Calculated properties

Hf2W2C3 (space group P-1); PBEsol; density of states within about 0.4 eV of the Fermi level: 0.368 states/eV per atom
LuCo2Ge2 (space group I4/mmm), Ga substituting for Ge, 1 in 10; HSE06; density of states within about 0.4 eV of the Fermi level: 0.250 states/eV per atom
Zr$_{5}$Ti$_{2}$N$_{7}$ (space group No. 166), W$_\text{Ti}$, 25% W substitution; r2SCAN+SOC; density of states within about 0.4 eV of the Fermi level: 0.364 states/eV per atom
In$_{2}$GaTe$_{2}$Se (space group No. 5), Cl$_\text{Se}$, sublattice concentration 1/5; BEEF-vdW; density of states within about 0.4 eV of the Fermi level: 0.390 states/eV per atom
Sc$_{5}$Ge$_{3}$ (space group No. 193); BEEF-vdW; density of states within about 0.4 eV of the Fermi level: 0.674 states/eV per atom
YCuZn (space group No. 157), Cd$_\text{Zn}$, sublattice concentration 1/9; SOGGA; density of states within about 0.4 eV of the Fermi level: 0.706 states/eV per atom
monoclinic Sr6AuN (space group C2/m, no. 12), Sr_i[0], 32-atom cell; r2SCAN+rVV10+SOC; density of states within about 0.4 eV of the Fermi level: 0.735 states/eV per atom
Ca$_{2}$Pt$_{4}$Al$_{3}$Si (space group No. 115), Ga$_\text{Al}$ (5-fold site), sublattice concentration 1/12; r2SCAN; density of states within about 0.4 eV of the Fermi level: 0.447 states/eV per atom
TiPdGe (space group No. 189), Sb$_\text{Pd}$, 16.7% Sb substitution; rev-vdW-DF2; density of states within about 0.4 eV of the Fermi level: 0.747 states/eV per atom
AgCu7 (space group Cmmm), neutral C interstitial, 32-atom cell; PBEsol; density of states within about 0.4 eV of the Fermi level: 0.305 states/eV per atom
GeSi$_{3}$C (space group No. 160), Al$_\text{Si}$ (site 3 of 6), sublattice concentration 1/18; vdW-DF3-opt2; density of states within about 0.4 eV of the Fermi level: 0.140 states/eV per atom
La$_{3}$Pd$_{2}$Ag (space group No. 167), neutral La$_\text{Ag}$, 24-site supercell; HSE06; density of states within about 0.4 eV of the Fermi level: 0.750 states/eV per atom
ZnIn$_{2}$ (space group No. 225), neutral O$_\text{i}$, 24-site supercell; PBEsol (remark: doubtful); density of states within about 0.4 eV of the Fermi level: 0.339 states/eV per atom
TiTaIr$_{2}$ (space group No. 123), neutral Ir$_\text{Ti}$, 32-site supercell; LDA; density of states within about 0.4 eV of the Fermi level: 0.590 states/eV per atom
PdF$_{2}$ (space group No. 205), Sb$_\text{Pd}$, sublattice concentration 1/8; r2SCAN; density of states within about 0.4 eV of the Fermi level: 0.477 states/eV per atom
NbW$_{2}$MoS$_{8}$ (space group No. 25), Bi$_\text{W}$ (site 2 of 2), sublattice concentration 1/4; LDA; density of states within about 0.4 eV of the Fermi level: 0.423 states/eV per atom
Ba$_{3}$Au$_{8}$Sn$_{3}$ (space group No. 12); PBEsol; density of states within about 0.4 eV of the Fermi level: 0.411 states/eV per atom; shear modulus (Hill average): 23.16 GPa; Young's modulus (Hill average): 62.38 GPa; Poisson's ratio (Hill average): 0.347
ZrTiSe$_{4}$ (space group No. 12); LDA; density of states within about 0.4 eV of the Fermi level: 0.287 states/eV per atom
Co$_{9}$Ag$_{7}$ (space group No. 156); N12; density of states within about 0.4 eV of the Fermi level: 0.889 states/eV per atom; spin polarisation near the Fermi level: -61.76 %; largest spin moment on one atom: 1.637 μB
Ba3ZrCr2O9 (space group P-3m1); SOGGA; density of states within about 0.4 eV of the Fermi level: 0.355 states/eV per atom; spin polarisation near the Fermi level: 98.57 %; largest spin moment on one atom: 1.907 μB
MoAl5 (space group R-3c), Bi substituting for Al (next to 10 Al and 2 Mo), 10% Bi; OFR2; density of states within about 0.4 eV of the Fermi level: 0.422 states/eV per atom
MgPd$_{2}$Ga (space group No. 194), Sn$_\text{Ga}$, sublattice concentration 1/8; PBEsol; density of states within about 0.4 eV of the Fermi level: 0.402 states/eV per atom
PtInF6 (space group P-1); HSE06; density of states within about 0.4 eV of the Fermi level: 0.302 states/eV per atom
Ta3NiS6 (space group P6322), Sn substituting for Ni, 1 in 4; vdW-DF2; density of states within about 0.4 eV of the Fermi level: 0.442 states/eV per atom; spin polarisation near the Fermi level: 3.39 %; net spin moment of the cell: 4.032 μB; largest spin moment on one atom: 0.718 μB